Calculated properties

orthorhombic Au3 Bi1 Ca2 (Pmm2, No. 25) | DFT-r2SCAN | Re εr at 633 nm wavelength: -1.7 | dielectric loss factor ε″ at 633 nm wavelength: 12
tetragonal Ir2 Nb3 Pd1 (P4/mmm, No. 123) | DFT-r2SCAN | Re εr at 633 nm wavelength: 1.4 | dielectric loss factor ε″ at 633 nm wavelength: 26
Nb3V2B6 (Cmmm) | DFT-r2SCAN | Re εr at 633 nm wavelength: 1.5 | dielectric loss factor ε″ at 633 nm wavelength: 22
orthorhombic Ge5 Ir3 Sr2 (Ibam, No. 72) | DFT-r2SCAN | Re εr at 633 nm wavelength: 1.5 | dielectric loss factor ε″ at 633 nm wavelength: 15
AuSn (Cmcm) | DFT-r2SCAN | Re εr at 633 nm wavelength: -25 | dielectric loss factor ε″ at 633 nm wavelength: 13
hexagonal Ga3 Ir1 La3 Sn2 (P-62m, No. 189) | DFT-r2SCAN | Re εr at 633 nm wavelength: 6.9 | dielectric loss factor ε″ at 633 nm wavelength: 22
Nd2Co3Al9 (Cmcm) | DFT-r2SCAN | Re εr at 633 nm wavelength: 12 | dielectric loss factor ε″ at 633 nm wavelength: 23
tetragonal Au5 Ca1 Pd1 (I-4m2, No. 119) | DFT-r2SCAN | Re εr at 633 nm wavelength: -8.8 | dielectric loss factor ε″ at 633 nm wavelength: 18
cubic Ba1 Sr3 Zn1 (Pm-3m, No. 221) | DFT-r2SCAN | Re εr at 633 nm wavelength: -5.6 | dielectric loss factor ε″ at 633 nm wavelength: 6.5
Fe5Pt4 (I4/mmm) | DFT-r2SCAN | Re εr at 633 nm wavelength: -2.1 | dielectric loss factor ε″ at 633 nm wavelength: 31
LaGaBi2 (P4/mmm) | r2SCAN+rVV10 | Re εr at 633 nm wavelength: -12 | dielectric loss factor ε″ at 633 nm wavelength: 20
orthorhombic C4 Sb1 Ti6 (Cmcm, No. 63) | DFT-r2SCAN | Re εr at 633 nm wavelength: 6.3 | dielectric loss factor ε″ at 633 nm wavelength: 18
cubic Cr1 Rh1 Ti1 Zn1 (F-43m, No. 216) | DFT-r2SCAN | Re εr at 633 nm wavelength: 3.6 | dielectric loss factor ε″ at 633 nm wavelength: 27
cubic Ag1 Au4 Ba1 (F-43m, No. 216) | DFT-r2SCAN | Re εr at 633 nm wavelength: -8.4 | dielectric loss factor ε″ at 633 nm wavelength: 11
tetragonal Al2 Pt9 Zr1 (P4/mmm, No. 123) | DFT-r2SCAN | Re εr at 633 nm wavelength: 16 | dielectric loss factor ε″ at 633 nm wavelength: 32
orthorhombic Ga1 Ni1 Sc1 (Pnma, No. 62) | DFT-r2SCAN | Re εr at 633 nm wavelength: -0.29 | dielectric loss factor ε″ at 633 nm wavelength: 20
SrCu3Si2 (C2/m) | DFT-r2SCAN | Re εr at 633 nm wavelength: -4.6 | dielectric loss factor ε″ at 633 nm wavelength: 13
tetragonal Al2 Ta1 V1 (I4/mmm, No. 139) | DFT-r2SCAN | Re εr at 633 nm wavelength: -6.3 | dielectric loss factor ε″ at 633 nm wavelength: 17
monoclinic Pd3 Pt1 Zr4 (Pm, No. 6) | DFT-r2SCAN | Re εr at 633 nm wavelength: -1.2 | dielectric loss factor ε″ at 633 nm wavelength: 20
monoclinic Au1 La1 Rh1 (P2_1/c, No. 14) | DFT-r2SCAN | Re εr at 633 nm wavelength: 4.8 | dielectric loss factor ε″ at 633 nm wavelength: 22
hexagonal Mn1 Te2 Ti6 (P-62m, No. 189) | DFT-r2SCAN | Re εr at 633 nm wavelength: -1.1 | dielectric loss factor ε″ at 633 nm wavelength: 22
tetragonal Gd1 Si2 (I4_1/amd, No. 141) | DFT-r2SCAN | Re εr at 633 nm wavelength: -8.9 | dielectric loss factor ε″ at 633 nm wavelength: 17
tetragonal Al1 Ca2 Rh4 Si3 (P-4m2, No. 115) | DFT-r2SCAN | Re εr at 633 nm wavelength: -7.3 | dielectric loss factor ε″ at 633 nm wavelength: 14
monoclinic Hf1 Sb2 Sn4 Zr2 (C2, No. 5) | DFT-r2SCAN | Re εr at 633 nm wavelength: 2.9 | dielectric loss factor ε″ at 633 nm wavelength: 31